Simulation summary

With Tersoff (force field), we obtain for alpha-quartz SiO2 (P3_221, no. 154) (-0.5% (0001) biaxial strain) an energy relative to the unstrained cell of 0.223 meV/atom and a mean in-plane stress, positive in tension of -0.520 GPa.